Simulation summary

compound; space group; case; theory; remark; result
ZrO2 (polar orthorhombic, No. 29) doped with Y on 12.5% of cation sites and F on 6.25% of anion sites; -; σ = 0, Zr28Y4O60F4 SQS (one configuration), monodomain, direction 1 = longest axis, direction 3 = +P defined from the fluorite structure; HSE06; not checked against measurements; "C11 336 GPa; C22 378 GPa; C33 375 GPa; C23 128 GPa; C13 100 GPa; C12 130 GPa"
GaAs (F-43m) with Ge on 1.56% of the As sites (3.4×10²⁰ cm⁻³); -; periodic array of neutral dopants, at the undoped r2SCAN lattice, no spin-orbit coupling; r²SCAN; not checked against measurements; "position of the L conduction-band minimum relative to E_c before doping 0.410 eV; doping-induced shift of the L valley relative to the conduction band edge -0.010 eV"
amorphous In-Ga-Zn-O (In:Ga:Zn = 5:1:3); -; "In atom (bonded to 5 O and 1 H; to 5 O without the defect; 1.89 Å from the defect) at an O vacancy holding two H (charge 0; as two H on metals; the missing O was bonded to 3 In and 1 Zn; nearest metals In at 2.0 Å, In at 2.5 Å, Zn at 2.5 Å, In at 2.7 Å and In at 2.8 Å)"; HSE06 on r2SCAN geometries; "such values missed their lab check, which had only other elements; a learned potential made the glass; includes a lasting rearrangement of the glass"; ¹¹⁵In quadrupolar coupling constant C_Q 196 MHz
Al4Ca; I4/mmm; off-center Cl on Al's site, the 4d Al site; PBEsol + defect scattering theory; not checked against measurements; direction-averaged residual resistivity per atomic percent in the dilute limit 36.7 μΩ cm per at.%
clean (110)-oriented NiAl surface; -; "surface Al atom (bonded to 6 Ni and 2 Al, and to Cl of the adsorbate; 0.2 Å above the adsorbate-free surface's top heavy atom; one of 4 alike) beside intact adsorbed MoCl5, surface concentration Γ = 1.08 nm⁻²"; PBEsol ΔSCF on r2SCAN+rVV10 geometries; "its lab check passed, but had no case like this; may be in another magnetic state"; ΔBE(Al 2p3/2) vs. the substrate peak -0.02 eV
(110)-oriented silicon with hydrogen surface termination outside the reaction site; -; band of the Si-H stretch of SiH bonded to three Si (2 modes per cell) at the reacting site before the step Cl* + H* → HCl(g) (at two bonded surface atoms (Ge-Cl and Ge-H)), cell area 1.3 nm²; PBEsol; -; average length of the stretching bonds 1.505 angstrom
bare Mo(110); -; "reaction MoCl5 → MoCl4* + Cl* at a full inhibitor layer of trichloro(propyl)silane (bound by Si(nPr)Cl3 → SiC3H7* + 3 Cl*; 2.0 per nm²), less one molecule per cell,, 1.54 nm² cell"; r2SCAN+rVV10; "not checked against measurements; an unconfirmed saddle; the inhibitors move aside, over an unknown barrier; the reference layer relaxed to a lower form"; "apparent activation energy relative to the separated reactants -5.11 eV; reaction barrier from the adsorbed state 0.38 eV"
clean m-HfO2(-111); -; "O atom (bonded to C, and to Hf of the surface; accepting an H bond from O) of intact adsorbed acetylacetone (enol), surface concentration Γ = 0.76 nm⁻²"; r2SCAN ΔSCF on r2SCAN+rVV10 geometries; "not checked against measurements; at best metastable, as a reacted form is lower"; "O 1s BE shift (ref. C-bonded O in Hacac gas) -0.58 eV; initial-state part of the O 1s shift (relative to O bonded to C in gaseous Hacac) 0.74 eV; final-state (screening) part of the O 1s shift (relative to O bonded to C in gaseous Hacac) -1.32 eV"
the hcp Re(0001) / fcc Rh(111) junction; -; listed from the bottom up, strained by up to 1.3%, close-packed rows parallel; r²SCAN; "this method missed its lab check; an idealized interface; it has moments that may be an artifact"; work of adhesion between lower Re and upper Rh 5.67 J m⁻²
anatase TiO2 with 5 Ge for Ti in 8 formula units; -; one quasi-random cell, stress-free, space group P2; r2SCAN+rVV10; not checked against measurements; "shortest unit-cell edge 3.724 angstrom; middle lattice parameter 3.724 angstrom; longest lattice parameter 9.286 angstrom; volume per formula unit 32.20 Å³; greatest distance of any atom from its ideal site 0.06 angstrom"
Ge; Fd-3m, #227; ordered alloy with Si substituting for 1 of 8 Ge atoms, neutral Ge7Si supercell, space group P-43m; r²SCAN; -; "average lattice parameter a referred to the host unit cell 5.645 angstrom; ΔV per Si atom vs. the undoped host -3.4 Å³"
near-interfacial H_i defect in an a-HfO2/a-In2O3 stack; -; amorphous HfO2 layer, 0.5 Å away from interface 2, bonded to 1 oxygen when the charge is +1 and to 2 indium when it is -1; HSE06; "one site in one model; one charge is only metastable; its depth differs with its charge; this method missed its lab check; includes rebonding"; "vertical charge transition level above the VBM of amorphous In2O3 (charge 0 → +1) 0.71 eV; relaxation energy after the vertical transition from charge 0 to +1 4.72 eV; configuration coordinate displacement ΔQ for the +1/0 transition 7.4 amu^½ Å"
K2Au3; Immm, #71; r²SCAN geometry, a < b < c setting; HSE06; -; "product of bulk resistivity and electron mean free path for current along a, with constant mean free path 21.6 ×10⁻¹⁶ Ω m²; (ρ₀λ)_b, constant mean free path 20.8 ×10⁻¹⁶ Ω m²; product of bulk resistivity and electron mean free path for current along c, with constant mean free path 58.8 ×10⁻¹⁶ Ω m²; ρλ product (constant mean free path, from the direction-averaged conductivity) 26.9 ×10⁻¹⁶ Ω m²"
VCl3; R-3, #148; -; rev-vdW-DF2; "not checked against measurements; has imaginary modes; open d shells are described poorly without a U"; ΔH_f(298 K) from V(s) and Cl2(g, 1 bar), harmonic approximation -1.406 eV/atom
substrate-free Hf0.5Zr0.5O2 film with a thickness of 8 cation layers, cut parallel to the (100) plane of the polar Pca21 crystal; -; spontaneous polarization along c, Hf/Zr/Hf/Zr plane sequence, top and bottom surfaces each with 2 H2O added per 26 Å²; r2SCAN+rVV10; not checked against measurements; "bulk-referenced out-of-plane strain between cation planes 1 and 2 (labeled from the face with positive bound polarization charge) 0.9 %; bulk-referenced out-of-plane strain between cation planes 2 and 3 (labeled from the face with positive bound polarization charge) 0.1 %; bulk-referenced out-of-plane strain between cation planes 3 and 4 (labeled from the face with positive bound polarization charge) 0.1 %; bulk-referenced out-of-plane strain between cation planes 4 and 5 (labeled from the face with positive bound polarization charge) 0.0 %; bulk-referenced out-of-plane strain between cation planes 5 and 6 (labeled from the face with positive bound polarization charge) 0.1 %; bulk-referenced out-of-plane strain between cation planes 6 and 7 (labeled from the face with positive bound polarization charge) 0.2 %"
Cl⁺ fragment ion production via e⁻ + AsOCl2 → AsOCl + Cl⁺ + 2e⁻ in the gas phase; -; -; r2SCAN-D4//ωB97X-D3(BJ); not checked against measurements; thermochemical threshold at 0 K 14.55 eV
the aqueous cleavage of the In-Sb bond of InCl2(H2O)-SbH2 (a cluster model of InSb) by HCl; -; 3 further explicit waters, etchant at 1 mol/L, its parts already together, a path on which the metal first binds the new group; ωB97M-V/SMD//B3LYP-D4; "this method missed its lab check; the change with temperature is unreliable; the metal has fewer neighbors than in many solids, so may react far more easily than its film; the metal may hold too few waters; ωB97M-V's barriers on metals are below measured ones"; "free energy of activation ΔG_act (80 °C, max. rise from reactants or any prior minimum) 79.6 kJ/mol; common logarithm of the transition-state theory (TST) rate per bond per second with 1 molar pre-associated etchant at 80 °C 1.1"
wurtzite GaN; P63mc, #186; W interstitial, minimum-energy configuration at every charge state; r²SCAN; not checked against measurements; "algebraically smallest eigenvalue of P_ij, the elastic dipole tensor, in the +2 charge state with E_F at the valence-band edge (positive if the crystal expands) 22.0 eV; intermediate principal value of the elastic dipole tensor (positive = expansive) for charge state +2, Fermi level at the VBM 26.8 eV; largest principal value of the elastic dipole tensor in charge state +2 with the Fermi level at the VBM (positive for lattice expansion) 38.0 eV"
clean anatase TiO2(101) surface; -; ordered monolayer of the thiol C12H23F3S (R-SH → RS* + H*, R = 12,12,12-trifluorododecyl, H* on a surface anion), grafting density 3.45 molecules/nm², 2 per simulation cell; rev-vdW-DF2; protons moved, so the layer isn't quite the equation's product; "gauche defect count of the molecular tails 0 per cell; mean molecule–substrate bond count 1 per molecule; average distance from the adsorbate's S to the surface Ti atoms it is bonded to 2.79 angstrom"
gaseous AsFCl; -; name: chlorofluoroarsenic; binary-encounter-Bethe (BEB) theory on Hartree-Fock orbitals with an ωB97M-V threshold; not checked against measurements; "k_ion (Maxwellian electrons, k_BT = 2 eV) 2e-16 m³/s; k_ion (Maxwellian electrons, k_BT = 3 eV) 1.5e-15 m³/s; k_ion (Maxwellian electrons, k_BT = 5 eV) 9.5e-15 m³/s; k_ion (Maxwellian electrons, k_BT = 10 eV) 4.9e-14 m³/s"
clean m-ZrO2(-111); -; "surface Zr atom (bonded to 6 O, and to O of the adsorbate; 1.0 Å below the adsorbate-free surface's top heavy atom; one of 2 alike) beside intact adsorbed hexafluoroacetylacetone (enol), surface concentration Γ = 0.75 nm⁻²"; HSE06 ΔSCF on r2SCAN+rVV10 geometries; "its lab check passed, but had no case like this; at best metastable, as a reacted form is lower; less sure for a transition metal in a compound"; ΔBE(Zr 3d5/2) vs. the substrate peak 0.15 eV
α-cristobalite SiO2(101) with 4.9 single silanols per nm²; -; "etch step (*O)2SiF2 + HF(g) → (*O)SiF3 + *OH (HF breaking the Si-O back bond, with a neighbouring group of the surface as the proton's relay; once the site has reacted with 1 HF), 1.63 nm² cell"; rev-vdW-DF2//r2SCAN+rVV10; r2SCAN+rVV10 missed its lab check on barriers; "energy barrier from the adsorbed state 1.61 eV; E_TS relative to the separated reactants 1.05 eV; reverse barrier 1.48 eV"
bare Ta(110) substrate; -; ordered monolayer of the thiol C6H6S (R-SH → RS* + ½ H2, R = phenyl), grafting density 3.72 molecules/nm², 2 per simulation cell; rev-vdW-DF2; "this kind of calculation missed its lab check; such tilts were far too large; a packing with broken molecules is lower, so the layer may not last"; average cant angle of the tails, measured from the surface normal 35 deg
product complex of the gas-phase silylation Mo(CH2CHCH2)Cp(CO)2 + SiH4 → Mo(SiH3)Cp(CO)2 + CH3CHCH2; -; multiplicity = 1; PBE0-D3(BJ)//ωB97X-D3(BJ); not checked against measurements; enthalpy change from the free reactants at 298 K -23.3 kJ/mol